DFT results

Q: What does r2SCAN + spin-orbit coupling give for LaCo₄Ga₈ intermetallic in I4/mmm?
A: The magnetic anisotropy constant is -0.036 MJ/m³ and the magnetic anisotropy energy is -0.011 meV per magnetic atom.